Calculated properties

HSE06 gives interstitial H near the interface of Al2O3 on As-terminated In0.5Ga0.5As(001) (depth 1.2 Å in In0.5Ga0.5As from interface 2, bottom In0.5Ga0.5As(001) face (As-terminated) in contact with Al2O3, As coordination 1 at charge +1 and 1 at charge -1) (remark: one site in one model; one charge is only metastable; includes a wider rearrangement of the stack; this method missed its lab check) a (+1/-1) charge transition level above the VBM of In0.5Ga0.5As of 0.67 eV, a depth of the (+1/-1) level below the In0.5Ga0.5As conduction band minimum of -0.15 eV, a thermodynamic transition level ε(+1/-1) relative to the valence band maximum of amorphous Al2O3 of 4.24 eV and a conduction band minimum of amorphous Al2O3 minus the (+1/-1) charge transition level of 1.19 eV.